| compound | symmetry | system | functional | remark | result |
|---|---|---|---|---|---|
| Hf3Te2 | I4/mmm, tetragonal | r2SCAN lattice parameters and atomic positions | r²SCAN + Boltzmann transport with a constant mean free path | this method missed its lab check; without dispersion, so weakly bound layers or chains may lie too far apart; the bands' parts of the mean Hall coefficient nearly cancel, so unequal scattering could change even its sign; so anisotropic that a polycrystal's value can lie far from the mean | ordinary weak-field Hall coefficient at 295 K (negative if electron-like) (field along a) 4.23 ×10⁻¹⁰ m³/C; ordinary weak-field Hall coefficient at 295 K (negative if electron-like) (field along c) -4.28 ×10⁻¹⁰ m³/C; ordinary weak-field Hall coefficient at 295 K (negative if electron-like) (averaged over directions) 1.40 ×10⁻¹⁰ m³/C |
| gas-phase dissociative ionization e⁻ + GeH3(NEt2) → GeH2(NEt2) + H⁺ + 2 e⁻ | - | - | B2GP-PLYP-D3(BJ)//ωB97X-D3(BJ) | not checked against measurements | thermochemical threshold energy at 0 K 16.85 eV |
| bare Mo(110) | - | Cl atom (bonded to Al) of intact adsorbed AlCl3, coverage 0.89 per nm² | RPBE ΔSCF on r²SCAN+rVV10 geometries | its lab check passed, but had no case like this; at best metastable, as a reacted form is lower; a charge-transfer final state, so the main line may lie higher | core-level Cl 2p3/2 binding energy (from the Fermi level, calibrated to one measured line) 198.69 eV |
| clean Si(111)-2×2 with adatoms | - | band of the antisymmetric B-H stretch of BH3 bonded to Si (2 modes per cell) at the reacting site after the step B2H6(g) → BH3* + BH3(g) (at an adatom and the nearest rest atom (bare Si and bare Si)), simulation cell of 1.5 nm² | rev-vdW-DF2 | not checked against measurements; the product may have lower forms | infrared intensity (per cell, field normal to the surface) 0.0 km/mol |
| solid C14H42Si7 (SMILES C[Si](C)(C)[Si]1([Si](C)(C)C)[Si](C)(C)[Si](C)(C)[Si](C)(C)[Si]1(C)C) | - | molecular crystal, space group C2, 2 formula units per primitive cell | r²SCAN+rVV10//rev-vdW-DF2 | the same calculation in rev-vdW-DF2 missed its lab check on differences between like compounds | static sublimation energy (no vibrations) 118.4 kJ/mol; sublimation enthalpy at 298 K (estimated as the static energy minus 2RT) 113.4 kJ/mol |
| gas-phase reaction Al(CH3)ClI → Al(CH3)Cl + I | - | - | a collision-limit estimate on ωB97M-V//PBE0-D3(BJ) with Lindemann falloff | not checked against measurements | log10 of an upper bound on the rate constant in s⁻¹ (300 °C, in 100 Pa of N2) -15.2 |
| gaseous trifluoroacetylacetone (enol) (Htfac) | - | C atom (bonded to O and 2 C; C-O 1.31 Å, C-C 1.38 to 1.48 Å), isolated molecule | r²SCAN on r²SCAN+rVV10 geometries | - | Bader charge of C (ground state) 0.61 e; Bader charge of C (with the core hole, counting its charge) -0.45 e |
| TiB2 | P6/mmm, hexagonal | migration of the Ni interstitial | optB86b-vdW on r²SCAN geometries | not checked against measurements; may not be converged with the cell's size | solution energy at the highest saddle (against bulk Ni) 7.22 eV |
| wet chemical oxidation of the Si-Ge bond in SiGe (cluster model Si(OH)3-GeH3) by aqueous H2O2 | - | multistep oxidation in 1 M etchant with 3 extra explicit solvent waters | B3LYP-D4/C-PCM | this method missed its lab check; ωB97M-V's barriers for Ge and SiGe are far above those from measured etch rates | Gibbs energy rise at 25 °C (between the two points that set ωB97M-V's barrier) 80.0 kJ/mol |
| a single Ru adatom on Cu(111) with Sb in a quarter of its top layer | - | - | transition-state theory on RPBE with r²SCAN+rVV10's prefactor | not checked against measurements; the adatom is metastable, as it's lower once it enters or rearranges the surface; the added element's arrangement is assumed; the prefactor is assumed, and may be tenfold off | rate per path of exchange with a surface atom (25 °C) 31 s⁻¹; rate per path of exchange with a surface atom (100 °C) 4800 s⁻¹; rate per path of exchange with a surface atom (250 °C) 1.5e+06 s⁻¹; rate per path of exchange with a surface atom (400 °C) 3.6e+07 s⁻¹ |
| C on O's site with added F near the interface of amorphous Al2O3 on amorphous InGaZnO4 | - | 6.3 Å into the amorphous InGaZnO4 from interface 2 | HSE | one site in one model | net spin moment (charge state +3) 0.00 μB |
| isolated neutral Tc–In atom pair | - | lowest state found, a positive value means In is the positive end of the dipole | scalar-relativistic r²SCAN | - | dipole moment (2.4 Å apart) -0.38 D |
| methyl-functionalized amorphous SiO2 (model of SiOCH) with 2.8 Si-CH3/nm² and 1.4 OH/nm² | - | tris(acetylacetonato)ruthenium adsorbed on a full inhibitor layer of bis(dimethylamino)dimethylsilane (bound by SiMe2(NMe2)2 + H* → SiC4H12N* + C2H7N; 0.7 per nm²), 1.45 nm² supercell, gas pressure 10 Pa | transition-state theory on rev-vdW-DF2//r²SCAN+rVV10 | not checked against measurements; crowded by its periodic images; one patch of a glass that a learned potential made; the slab may have a lower form; with estimated vibrations | log10 of the equilibrium fractional coverage by the intact molecule, ignoring reactions (250 °C) -7.2 |
| Si–N acid hydrolysis with H3O⁺(aq) at SiF2-NH in cyclo-SiF2NH(SiH2NH)2 (Si3N4 cluster model) | - | plus 3 explicit H2O, etchant conc. 1 M, proceeding associatively on a path other than the lowest found | ωB97M-V/C-PCM//B3LYP-D4 | this method missed its lab check; rough, as a constrained structure stands in for a saddle; ωB97M-V's Si-N barriers are far below those from measured etch rates | Gibbs energy barrier at 25 °C (largest rise from the reactants or any minimum reached first) 58.4 kJ/mol |
| AlI4(ads) → AlI3(ads) + I(ads) on Al3Sc(111) with mixed Al/Sc termination | - | - | harmonic transition-state theory on RPBE//rev-vdW-DF2 | further bonds break past the saddle | log10 of the forward rate constant in s⁻¹ (200 °C) 9.4; log10 of the forward rate constant in s⁻¹ (300 °C) 9.9; log10 of the forward rate constant in s⁻¹ (400 °C) 10.3; log10 of the backward rate constant in s⁻¹ (300 °C, per site at unit coverages) 2.2 |
| B at the Σ5 (310)[001] symmetric tilt grain boundary in fcc Rh | - | interstitial, 1.09 solute atoms per nm² | PBEsol + Landauer transport | the same calculation in r2SCAN missed its lab check on pure metals' clean boundaries; may not be converged | specific resistance added to the clean boundary's 0.004 fΩ m²; specific resistance 0.547 fΩ m²; mean electron reflection probability 56.3 %; Landauer conductance per area 1.028 ×10¹⁵ S/m² |